Simulation summary

transition-state theory on r²SCAN+rVV10 gives a Ge monomer on bare GaN(10-10) (remark: this method missed its lab check on barriers; a lower site may have been missed; the adatom is metastable, as it's lower once it enters or rearranges the surface; relaxed in another spin state, of nearly the same energy; the program warned about an electronic state; assumes that the spin changes freely along the path; the prefactor is assumed, and may be tenfold off) a hopping rate per path in the second easiest direction at 25 °C of 1.7e-15 s⁻¹, a hopping rate per path in the second easiest direction at 100 °C of 5.3e-10 s⁻¹, a hopping rate per path in the second easiest direction at 250 °C of 0.0010 s⁻¹ and a hopping rate per path in the second easiest direction at 400 °C of 3.1 s⁻¹.
transition-state theory on rev-vdW-DF2 with r²SCAN+rVV10's prefactor predicts that a single Ga adatom on bare NiSi(010), in the setting Pnma, whose b is the shortest axis (remark: the same calculation in r2SCAN+rVV10 missed its lab check on barriers; probably depends on the cell's size; the thin slab distorts; the surface is metastable, as it has a lower form) has a hopping rate per path in the second easiest direction at 25 °C of 0.42 s⁻¹, a hopping rate per path in the second easiest direction at 100 °C of 180 s⁻¹, a hopping rate per path in the second easiest direction at 250 °C of 190000 s⁻¹ and a hopping rate per path in the second easiest direction at 400 °C of 9e+06 s⁻¹.
transition-state theory on r²SCAN+rVV10 with rev-vdW-DF2's prefactor gives a H monomer on bare RuO2(110) (remark: this method missed its lab check on barriers; the slab's magnetism may be an artefact) a hopping rate per path in the second easiest direction at 25 °C of 3.3e-24 s⁻¹, a hopping rate per path in the second easiest direction at 100 °C of 7.6e-17 s⁻¹, a hopping rate per path in the second easiest direction at 250 °C of 2e-08 s⁻¹ and a hopping rate per path in the second easiest direction at 400 °C of 0.00093 s⁻¹.
transition-state theory on RPBE with PBEsol's prefactor predicts that a single N adatom on W(211) (remark: the same calculation in r2SCAN+rVV10 missed its lab check on barriers) has a hopping rate per path in the second easiest direction at 25 °C of 3.5e-06 s⁻¹, a hopping rate per path in the second easiest direction at 100 °C of 0.018 s⁻¹, a hopping rate per path in the second easiest direction at 250 °C of 290 s⁻¹ and a hopping rate per path in the second easiest direction at 400 °C of 65000 s⁻¹.
transition-state theory on r²SCAN+rVV10 with PBEsol's prefactor gives a single Co adatom on Cu(100) with W in a quarter of its top layer (remark: not checked against measurements; the adatom is metastable, as it's lower once it enters or rearranges the surface; the adatom is partly embedded, or the surface buckles under it; probably depends on the cell's size; the added element's arrangement is assumed; the prefactor is assumed, and may be tenfold off) a hopping rate per path in the second easiest direction at 25 °C of 4.2 s⁻¹, a hopping rate per path in the second easiest direction at 100 °C of 1100 s⁻¹, a hopping rate per path in the second easiest direction at 250 °C of 600000 s⁻¹ and a hopping rate per path in the second easiest direction at 400 °C of 2e+07 s⁻¹.
transition-state theory on r²SCAN+rVV10 gives one Zn adatom on H/Si(100)-(2×1) with H–Si–Si–H dimers (remark: this method missed its lab check on barriers; the prefactor is assumed, and may be tenfold off) a hopping rate per path in the second easiest direction at 25 °C of 4.5e+09 s⁻¹, a hopping rate per path in the second easiest direction at 100 °C of 2.1e+10 s⁻¹, a hopping rate per path in the second easiest direction at 250 °C of 1.2e+11 s⁻¹ and a hopping rate per path in the second easiest direction at 400 °C of 3.2e+11 s⁻¹.
transition-state theory on PBEsol predicts that a single Ag adatom on Rh(110) (remark: the same calculation in r2SCAN+rVV10 missed its lab check on barriers) has a hopping rate per path in the second easiest direction at 25 °C of 2.9e-06 s⁻¹, a hopping rate per path in the second easiest direction at 100 °C of 0.012 s⁻¹, a hopping rate per path in the second easiest direction at 250 °C of 160 s⁻¹ and a hopping rate per path in the second easiest direction at 400 °C of 31000 s⁻¹.
transition-state theory on rev-vdW-DF2 gives a single Bi adatom on bare cubic TaN(100), distorted (remark: the same calculation in r2SCAN+rVV10 missed its lab check on barriers; a soft, vacancy-free slab, unlike the real crystal) a hopping rate per path in the second easiest direction at 25 °C of 6800 s⁻¹, a hopping rate per path in the second easiest direction at 100 °C of 290000 s⁻¹, a hopping rate per path in the second easiest direction at 250 °C of 2.1e+07 s⁻¹ and a hopping rate per path in the second easiest direction at 400 °C of 2.3e+08 s⁻¹.